First-principles data

formula	symmetry	case	experimental value	method	result
IrB	P-6m2	(11-21) surface	-	r2SCAN+rVV10	work function φ 5.1 eV
BiSeBr	Pnma	-	density = 6.94 g/cm³ (298 K, X-ray)	r2SCAN+rVV10	mass density 6.84 g/cm³; energy above the lowest-energy combination of other phases -23 meV atom⁻¹; cohesion energy 2.88 eV atom⁻¹
BiRhO3	R-3	-	-	r2SCAN meta-GGA	mass density 7.86 g/cm³; energy above the lowest-energy combination of other phases 76 meV atom⁻¹; cohesion energy 4.27 eV atom⁻¹
CuInSe2 grown at 650 °C (anion share 1, Cu share 0.75) with Li at a doping level of 10^18 cm⁻³	-	-	-	HSE with 33% exact exchange	acceptor energy level 0.0386 eV; thermodynamic supersaturation -0.698 eV